DFT results

Fe3PdN (Pm-3m) was studied in GGA-PBE, where its volume equals 11.5 Å³ per atom.